Relaxed structures from a DFT study of a Ga vacancy near the interface of HfO2 on GaN(0001)

They can include metastable forms and reference structures, such as a clean host or a free molecule. Learned potentials proposed many of the starting structures, and made any amorphous part.

A periodic cell (Ga149H8Hf72N150O146, charge -3), relaxed in HSE06:
525
Lattice="11.037 11.47 0 -11.92 11.47 0 0.3635 -0.1144 23.3649" pbc="T T T"
N -2.531 2.622 0.123
N -6.597 6.399 0.141
N 4.881 6.406 0.13
N -1.22 7.873 0.089
N -10.496 10.275 0.128
N 0.994 10.266 0.114
N -5.201 11.897 0.076
N 6.275 11.9 0.083
N -2.981 14.082 0.082
N -6.152 14.873 0.071
N 5.319 14.869 0.091
N 2.115 15.456 0.124
N 1.389 18.503 0.149
N -1.674 19.352 0.092
N 0.594 1.63 0.187
N 2.573 3.997 0.173
N -0.514 4.724 0.207
N 1.855 7.052 0.194
N -4.476 8.64 0.204
N 7.003 8.645 0.206
N -7.316 9.354 0.206
N 4.164 9.356 0.217
N 0.133 13.09 0.184
N -0.952 16.202 0.153
N -3.474 5.646 0.27
N -2.147 10.939 0.319
N 9.348 10.949 0.344
N -8.272 12.477 0.335
N -3.917 17.116 0.267
N 3.221 12.462 0.366
Ga 0.554 8.439 0.714
Ga -2.65 9.082 0.714
Ga 3.915 16.055 0.736
Ga 0.107 19.915 0.702
Ga -3.097 20.563 0.725
Ga -3.945 3.802 0.791
Ga 4.37 4.586 0.756
Ga 1.26 5.283 0.842
Ga -1.649 6.123 0.841
Ga -5.641 10.086 0.846
Ga 5.839 10.082 0.846
Ga -8.683 10.62 0.765
Ga 2.798 10.607 0.771
Ga -3.44 12.325 0.792
Ga 8.043 12.328 0.786
Ga -1.2 14.396 0.821
Ga -4.387 15.268 0.783
Ga 0.809 16.741 0.809
Ga -2.093 17.588 0.824
Ga -0.744 2.921 0.877
Ga 3.564 7.627 0.931
Ga -6.54 13.114 0.857
Ga 4.947 13.109 0.87
Ga 1.804 13.685 0.912
Ga 3.099 19.094 0.905
Ga -4.847 6.869 0.956
Ga 6.63 6.869 0.953
Ga -11.793 11.438 1.024
Ga -0.334 11.41 0.977
Ga -9.669 13.697 0.973
N 4.454 4.586 2.725
N 0.51 8.409 2.713
N -2.597 9.149 2.717
N -8.746 10.675 2.734
N -3.45 12.243 2.749
N 8.018 12.239 2.744
N 3.994 16.054 2.729
N 0.067 19.864 2.7
N -3.036 20.61 2.716
N -3.915 3.832 2.755
N 1.353 5.336 2.777
N -1.716 6.123 2.786
N 3.584 7.633 2.845
N -5.655 9.986 2.793
N 5.827 9.982 2.798
N 2.732 10.676 2.762
N -6.535 13.025 2.775
N 4.936 13.02 2.802
N 1.828 13.736 2.843
N -1.243 14.482 2.792
N -4.339 15.296 2.75
N 0.911 16.794 2.77
N -2.144 17.58 2.779
N 3.13 19.099 2.823
N -0.78 2.993 2.854
N -4.819 6.868 2.855
N -0.373 11.43 2.875
N -11.841 11.456 2.927
N -9.647 13.738 2.884
N -5.252 18.335 2.85
Ga -2.585 2.543 3.397
Ga -0.392 4.824 3.407
Ga -3.463 5.601 3.439
Ga 1.795 7.111 3.421
Ga -1.256 7.911 3.388
Ga -4.35 8.682 3.413
Ga 7.133 8.67 3.416
Ga -7.429 9.438 3.415
Ga 4.06 9.425 3.42
Ga -10.483 10.146 3.406
Ga 0.981 10.151 3.427
Ga -2.169 10.925 3.409
Ga 9.308 10.922 3.393
Ga 6.27 11.749 3.431
Ga -5.219 11.761 3.432
Ga 3.169 12.455 3.413
Ga -3.022 14.015 3.412
Ga -6.127 14.81 3.396
Ga 5.349 14.815 3.4
Ga 2.249 15.539 3.413
Ga -0.841 16.28 3.416
Ga -3.902 17.064 3.434
Ga 4.44 17.817 3.435
Ga 1.351 18.584 3.404
Ga -1.695 19.373 3.385
Ga 2.703 4.067 3.498
Ga 4.889 6.331 3.455
Ga -8.305 12.463 3.489
Ga 0.06 13.228 3.467
Ga 0.569 1.78 3.652
N 9.26 10.885 5.334
N -8.2 12.342 5.338
N 8.368 14.008 5.344
N -6.096 14.786 5.341
N 0.52 21.591 5.348
N 2.736 4.225 5.355
N -0.409 4.863 5.354
N -3.475 5.603 5.388
N 4.944 6.379 5.388
N 1.797 7.167 5.372
N -1.268 7.91 5.356
N 7.129 8.646 5.37
N -4.345 8.655 5.367
N -7.42 9.359 5.361
N 4.051 9.414 5.373
N 0.957 10.184 5.38
N -2.136 10.935 5.363
N -5.171 11.709 5.366
N 6.253 11.71 5.371
N 3.162 12.464 5.363
N 0.061 13.243 5.407
N -3.008 14.007 5.375
N 5.34 14.782 5.353
N 2.26 15.535 5.371
N -0.825 16.291 5.38
N -3.896 17.066 5.384
N 4.471 17.811 5.378
N 1.375 18.568 5.367
N -1.701 19.352 5.357
N 0.335 1.72 5.581
Ga -0.931 3.111 5.944
Ga -6.57 12.979 5.942
Ga -0.879 22.801 5.91
Ga 4.451 4.561 5.968
Ga 1.394 5.331 5.98
Ga -1.701 6.13 6.011
Ga -4.804 6.883 6.006
Ga 6.686 6.871 6.014
Ga 3.583 7.618 5.992
Ga 0.49 8.406 6.018
Ga 8.879 9.132 6.027
Ga -2.59 9.165 6.02
Ga -5.679 9.938 5.987
Ga 5.813 9.92 6.003
Ga -8.743 10.693 5.968
Ga 2.728 10.677 6
Ga -0.378 11.448 5.998
Ga -3.444 12.215 6.01
Ga 8.019 12.211 6.005
Ga 4.932 12.981 5.973
Ga 1.838 13.741 5.988
Ga -1.259 14.52 6.037
Ga -4.351 15.276 5.996
Ga 7.098 15.29 6.003
Ga 4.026 16.042 5.999
Ga 0.935 16.8 6.017
Ga -2.137 17.576 6.016
Ga 3.145 19.088 6.002
Ga 0.063 19.843 6.02
Ga 0.665 1.802 7.628
N -0.807 3.078 7.926
N 4.531 4.584 7.92
N -5.668 9.91 7.945
N -8.753 10.646 7.925
N 2.728 10.68 7.948
N 11.111 11.424 7.874
N -6.49 12.971 7.89
N 4.954 12.962 7.913
N 1.85 13.739 7.935
N 4.056 16.034 7.942
N 1.373 5.358 7.957
N -1.696 6.109 7.974
N -4.799 6.872 7.968
N 6.7 6.886 7.977
N 3.591 7.63 7.961
N 0.487 8.399 7.978
N -2.582 9.16 7.979
N 8.91 9.17 7.986
N 5.819 9.918 7.954
N -0.372 11.46 7.951
N -3.429 12.199 7.966
N 8.045 12.201 7.961
N -1.237 14.523 8.013
N -4.317 15.276 7.953
N 7.157 15.262 7.956
N 0.949 16.8 7.985
N -2.13 17.578 7.982
N 3.147 19.08 7.966
N 0.059 19.853 7.981
N 2.262 2.252 8.434
Ga 2.752 4.096 8.464
Ga -8.244 12.432 8.46
Ga 3.191 12.469 8.543
Ga -6.103 14.743 8.528
Ga 5.379 14.739 8.539
Ga -0.368 4.83 8.618
Ga -3.465 5.594 8.575
Ga 4.924 6.356 8.588
Ga 1.824 7.127 8.591
Ga -1.277 7.882 8.64
Ga -4.349 8.66 8.627
Ga 7.146 8.671 8.637
Ga -7.429 9.401 8.586
Ga 4.058 9.408 8.591
Ga 0.95 10.188 8.563
Ga -2.114 10.93 8.634
Ga 9.4 10.959 8.628
Ga -5.212 11.688 8.571
Ga 6.273 11.692 8.585
Ga 0.1 13.224 8.597
Ga -3.02 13.979 8.585
Ga 8.51 13.974 8.575
Ga 2.297 15.517 8.559
Ga -0.816 16.322 8.647
Ga -3.906 17.069 8.59
Ga 4.474 17.818 8.601
Ga 1.386 18.592 8.611
Ga -1.709 19.362 8.645
Ga 0.508 21.678 8.552
N 2.804 4.103 10.437
N -8.189 12.423 10.425
Ga 2.312 2.24 10.503
N -3.488 5.579 10.521
N -7.441 9.399 10.548
N 4.047 9.417 10.548
N 0.948 10.197 10.497
N -5.189 11.658 10.517
N 6.283 11.678 10.532
N 3.216 12.473 10.467
N -6.085 14.717 10.463
N 5.387 14.714 10.462
N 2.337 15.501 10.497
N -3.924 17.061 10.543
N 0.499 21.679 10.496
N -0.364 4.849 10.638
N 4.905 6.36 10.558
N 1.808 7.125 10.577
N -1.283 7.876 10.6
N -4.352 8.659 10.582
N 7.135 8.683 10.588
N -2.082 10.928 10.597
N 9.412 10.95 10.599
N 0.136 13.232 10.569
N -3.013 13.955 10.559
N 8.505 13.954 10.554
N 4.449 17.812 10.568
N 1.368 18.582 10.595
N -1.715 19.354 10.606
N -0.8 16.328 10.661
Ga 7.134 15.241 11.031
Ga 4.533 4.518 11.108
Ga 1.486 5.272 11.097
Ga -4.796 6.875 11.149
Ga 6.68 6.899 11.149
Ga 0.48 8.443 11.108
Ga -8.758 10.727 11.066
Ga 2.72 10.71 11.081
Ga 1.94 13.729 11.134
Ga -1.234 14.498 11.074
Ga -4.363 15.257 11.06
Ga 4.105 15.987 11.137
Ga 0.046 19.926 11.12
Ga -0.775 3.04 11.166
Ga 3.579 7.648 11.175
Ga -5.697 9.931 11.244
Ga -0.328 11.445 11.249
Ga -3.46 12.133 11.157
Ga 8.03 12.149 11.168
Ga -6.504 12.949 11.161
Ga 4.971 12.955 11.174
Ga 1.044 16.747 11.15
Ga 3.136 19.118 11.193
N 0.663 1.806 11.275
Ga -1.766 6.11 11.284
Ga -2.592 9.152 11.328
Ga 8.899 9.172 11.33
Ga 5.79 9.943 11.263
Ga 11.157 11.433 11.326
Ga -2.205 17.599 11.305
O -9.013 11.06 12.847
O 2.058 5.248 12.914
H -2.626 9.25 12.886
H 8.866 9.266 12.885
O 2.498 11.002 12.864
O -1.307 14.257 12.922
O 7.058 15.12 12.882
O -4.382 15.164 12.932
O -7.071 15.738 12.937
O -5.062 6.837 12.99
O 6.429 6.908 12.994
O 0.633 8.604 12.982
O -6.403 12.671 12.97
O 4.915 12.72 12.975
O 2.062 13.832 13.024
O 4.377 15.677 12.963
O 1.638 16.737 12.963
O 0.216 20.089 12.995
O -0.916 2.922 13.064
O -2.248 6.234 13.053
O 3.392 7.852 13.062
O -5.811 9.886 13.102
O 5.656 9.934 13.12
O -0.104 11.537 13.12
O -3.561 12.065 13.082
O 7.874 12.098 13.09
O -9.094 13.911 13.127
O -2.636 17.727 13.081
O 2.963 19.316 13.082
O -11.664 11.432 13.24
Hf 0.894 1.93 13.575
Hf 1.539 7.007 13.871
Hf -3.097 13.932 13.889
Hf 8.363 13.946 13.941
Hf 1.1 18.515 13.911
Hf 0.255 13.383 13.991
Hf -4.979 5.044 14.109
Hf -7.946 12.302 14.092
Hf -5.5 16.583 14.097
Hf -6.333 7.975 14.187
Hf 5.126 8.024 14.185
Hf 3.461 12.262 14.174
Hf 3.319 4.237 14.269
Hf -10.266 10.223 14.349
Hf 1.212 10.164 14.325
Hf 2.935 15.812 14.364
O -0.068 5.977 14.638
O 4.728 6.064 14.636
Hf -4.603 11.05 14.562
Hf 6.854 11.096 14.603
O 4.282 17.477 14.625
O -0.473 17.451 14.698
O 1.414 3.373 15.031
Hf -2.076 6.195 14.993
O -4.7 8.999 14.977
O 6.79 9.01 14.992
O -2.878 15.554 15.046
Hf -2.487 17.655 15.018
O -2.786 4.161 15.058
O -10.044 12.337 15.072
O 3.054 10.41 15.163
O -8.398 10.488 15.163
O 1.44 12.264 15.16
O 1.047 14.872 15.194
O -1.46 13.255 15.345
O 2.405 5.851 15.383
O 1.979 17.375 15.441
O -1.204 1.923 15.468
O 1.436 8.247 15.456
O 7.178 13.143 15.475
O -4.16 13.204 15.514
O -7.839 13.932 15.465
O 3.53 13.968 15.474
O 0.984 19.755 15.493
O -4.085 6.382 15.603
O -6.3 11.806 15.552
O 5.076 11.797 15.556
O -4.472 17.743 15.591
O -0.161 10.138 15.789
O -5.896 15.553 15.791
O 5.518 15.56 15.795
O -2.976 10.687 15.869
O 8.527 10.743 15.876
O -0.561 21.683 15.855
O 4.267 8.343 16.125
O -7.229 8.356 16.112
Hf 0.682 4.858 16.228
O -1.804 7.917 16.234
O -2.233 19.424 16.224
Hf 0.244 16.397 16.332
Hf 10.255 11.722 16.645
Hf -3.696 8.777 16.664
Hf 7.822 8.865 16.661
Hf -1.246 11.603 16.664
Hf -5.898 13.665 16.689
Hf 5.525 13.663 16.694
O -1.503 5.232 16.759
Hf -7.279 10.359 16.839
Hf -2.151 3.142 16.922
Hf 4.164 10.334 16.857
Hf -9.382 13.558 16.866
Hf -2.573 14.587 16.886
O -1.944 16.737 16.872
Hf 2.965 7.042 16.986
Hf 2.048 13.645 17.042
Hf 2.502 18.578 17.032
O 2.424 4.158 17.208
Hf 0.011 8.535 17.158
O -5.258 10.08 17.18
O 6.21 10.141 17.156
Hf -0.458 20.077 17.181
O 4.573 5.775 17.327
O 4.166 17.311 17.337
Hf -4.845 5.441 17.412
O 0.751 6.514 17.413
O 1.966 15.784 17.366
Hf -5.312 16.908 17.433
O 0.285 18.054 17.5
O 0.844 1.282 17.566
O 0.377 12.635 17.554
O -4.396 14.913 17.591
O 7.032 14.885 17.584
O -0.568 15.02 17.565
O -0.168 3.683 17.667
O -8.411 11.898 17.708
O 3.081 11.949 17.712
O 6.878 7.49 17.896
O 2.063 8.838 17.852
O 1.595 20.344 17.9
O -4.643 7.469 17.953
O -2.149 12.881 18.018
O 9.359 12.932 18.068
O 3.923 14.25 18.142
O -0.849 10.159 18.173
O -7.586 14.17 18.15
O -1.314 21.699 18.178
O -5.799 12.339 18.335
O 5.652 12.369 18.357
O -3.044 5.803 18.726
O -3.272 9.499 18.668
O 8.188 9.564 18.67
Hf 3.691 4.591 18.818
Hf -1.081 5.588 18.783
Hf 3.357 16.162 18.814
O -3.547 17.262 18.831
O 4.407 9.832 18.861
O -7.078 9.863 18.873
Hf -1.581 17.106 18.853
O 2.974 6.606 19.074
O -0.852 7.6 19.084
O 2.595 18.153 19.106
O -1.479 19.126 19.108
Hf 0.056 2.337 19.229
Hf -5.079 10.509 19.171
Hf 6.369 10.547 19.165
Hf -0.435 13.706 19.183
O -6.149 16.234 19.241
O 5.405 16.287 19.253
O 1.591 14.229 19.354
O 1.965 3.18 19.474
Hf -7.557 12.495 19.612
Hf 3.883 12.551 19.618
O -1.856 15.206 19.626
O -1.43 3.751 19.674
Hf -8.627 8.9 19.741
Hf 2.846 8.861 19.708
Hf -4.038 19.059 19.715
Hf -3.605 7.517 19.75
Hf -1.815 10.416 19.933
Hf 9.657 10.498 19.933
O -0.029 0.572 20.279
O 2.353 10.67 20.346
O -0.511 11.993 20.298
O 6.439 8.911 20.448
O -9.087 10.68 20.438
O -3.537 11.589 20.418
O 7.919 11.633 20.423
O -5.037 8.877 20.458
O -6.161 11.473 20.75
O 5.276 11.497 20.748
O -6.374 13.902 20.715
O 5.092 13.933 20.709
O 0.88 16.569 20.839
O 1.416 7.917 20.913
O -2.399 8.66 20.942
O 0.906 19.352 20.869
O 3.841 4.675 20.985
O -1.518 5.922 21.028
O 3.436 16.137 20.961
O -2.88 20.217 20.977
O 1.222 5.222 21.14
O -7.481 7.895 21.137
O 4.036 7.902 21.09
Hf -5.811 15.825 21.143
O -1.882 17.383 21.064
O -4.624 6.415 21.196
O -0.314 9.817 21.235
O -9.05 12.993 21.187
Hf 5.679 15.831 21.167
O -5.067 17.906 21.166
O -0.76 21.348 21.236
O 0.088 2.822 21.345
Hf -0.585 7.759 21.271
O 2.49 12.926 21.304
O -0.321 14.285 21.296
O -4.002 14.863 21.257
O 7.469 14.854 21.292
Hf -1.09 19.309 21.294
Hf 2.187 17.879 21.446
Hf 2.681 6.424 21.52
Hf -4.798 12.775 21.488
Hf 6.651 12.783 21.491
Hf 1.623 14.774 21.459
Hf 2.023 3.372 21.555
Hf -10.475 11.428 21.617
Hf 1.007 11.36 21.589
Hf -1.521 3.955 21.706
Hf -1.957 15.403 21.666
Hf -5.72 8.014 22.096
Hf 5.777 8.011 22.076
H -3.227 5.776 22.648
H -3.67 17.236 22.643
H -1.683 10.834 22.675
H 9.838 10.829 22.702
H -7.971 12.49 22.689
H 3.521 12.454 22.715
